1. TiSnSSe3, sheet: WC+SOC calculated energy band gap 0.00 eV